Calculated properties

## bare cubic TaN(100), distorted, surface N atom (bonded to 5 Ta, and to W of the adsorbate; 0.5 Å below the adsorbate-free surface's top heavy atom) beside reacted W(NtBu)2(NMe2)2 (split into C10H24N3W (on N and Ta) and C2H6N (on Ta)), coverage 0.65 per nm²
RPBE ΔSCF on r2SCAN+rVV10 geometries results
remark: its lab check passed, but had no case like this; the thin slab distorts; the surface is metastable, as it has a lower form; the slab is probably too thin, so it may be 0.4 eV off; other products may be lower
N 1s BE (vs. EF, one-point calibration to experiment): 398.37 eV
N 1s relative binding energy (substrate line set to zero): -0.08 eV

## hydrogen interstitial in low-density a-InGaZnO₄ with a density of 5.24 g cm⁻³, model 2 (168 atoms/cell)
DD-PBE0 + transition-state theory with r2SCAN prefactors results
remark: a learned potential made the glass; the activation energy is too high, to judge by measurements
log10 of the defect diffusion coefficient in cm²/s at 100 °C, with the Fermi level at the CBM and trapping at charge -1: -16.9
log10 of the defect diffusion coefficient in cm²/s at 200 °C, with the Fermi level at the CBM and trapping at charge -1: -13.5
log10 of the defect diffusion coefficient in cm²/s at 300 °C, with the Fermi level at the CBM and trapping at charge -1: -11.3
log10 of the defect diffusion coefficient in cm²/s at 400 °C, with the Fermi level at the CBM and trapping at charge -1: -9.9